{"formula": "Mo3Al", "sg": "Pm-3n", "case": "O trapped at a vacancy of Al, O next to 4 Mo", "xc": "RPBE on rescaled r2SCAN geometries", "remark": "not checked against measurements", "binding energy E_b between the vacancy and the O interstitial (zero-point vibrations omitted, positive if binding is favourable) [eV]": 1.65, "trapping energy of interstitial oxygen at the vacancy (positive if trapping is favourable, including r2SCAN zero-point energy) [eV]": 1.68}
{"formula": "gaseous Ni(CO)4", "case": "name: tetracarbonylnickel", "xc": "PBE0-D3(BJ)//ωB97X-D3(BJ)", "remark": "not checked against measurements; the ion is at best metastable", "adiabatic EA [eV]": 0.28, "vertical detachment energy (VDE) of the anion [eV]": 1.09}
{"formula": "the reactant complex of the gas-phase reaction Mo(MeCp)(CO)2(NO) + Si(OH)(NH2)3 → Mo(OSi(NH2)3)(CO)2(NO) + MeCpH", "case": "singlet; second reactant: a molecular model of a silanol on nitride; surface modeled: silicon nitride; MeCpH: 1-methylcyclopentadiene", "xc": "ωB97X-D3(BJ)", "r(H–C) for the bond made in the reaction [angstrom]": 2.71, "bond order (Mayer) of the H–C bond formed on going from reactants to products": 0.00}
{"formula": "a-HfO2 (6.7 OH/nm²)", "case": "reaction Ru(dmbd)(CO)3 → Ru(dmbd)(CO)2* + CO (Ru(dmbd)(CO)3 = tricarbonyl(2,3-dimethylbutadiene)ruthenium), A = 1.19 nm², P = 10 Pa", "xc": "transition-state theory on optB88-vdW//r2SCAN+rVV10", "remark": "not checked against measurements; one patch of a glass that a learned potential made; other bonds change too", "lg(k_des/s⁻¹) for gaseous product desorption, T = 250 °C": 12.9}
{"formula": "2×1 Si(001) surface (clean except at the reaction site)", "case": "band of the bend of SiH bonded to Ge and two Si (mixed with the bend of SiH bonded to three Si; the higher in wavenumber of 2 such; one mode per cell) at the reacting site after the step SiH2* → SiH* + H* (bridging neighbouring atoms of two dimers in one row (Si and Ge)), 2.4 nm² surface cell", "xc": "r2SCAN+rVV10", "remark": "the product may have lower forms", "relative contribution of the named vibration to the band [%]": 66}
{"formula": "gaseous Mo(OH)2F2", "xc": "r2SCAN-D4//ωB97X-D3(BJ)", "remark": "the singlet is spin-contaminated, so the true gap may be twice this", "S–T gap (E_singlet − E_triplet) [kJ/mol]": 41.9}
{"formula": "isolated system of one neutral cadmium atom and one neutral lutetium atom", "case": "head-on approach along the lowest potential curve found, at the stated c.m. energy", "xc": "scalar-relativistic ωB97M-V", "remark": "not checked against measurements", "r_min at 1000 eV [angstrom]": 0.724, "r_min at 3000 eV [angstrom]": 0.533}
{"formula": "amorphous In-Zn oxide (In:Zn = 1:1)", "case": "O atom (bonded to 2 In and 2 Zn; 3.60 Å from the defect) at interstitial H (charge +1; as a hydroxyl; nearest metals In at 2.5 Å, In at 2.7 Å, In at 2.7 Å, Zn at 2.8 Å and Zn at 2.9 Å)", "xc": "HSE06 on r2SCAN geometries", "remark": "such values missed their lab check; a learned potential made the glass; includes a lasting rearrangement of the glass", "C_Q(¹⁷O) [MHz]": 3.19}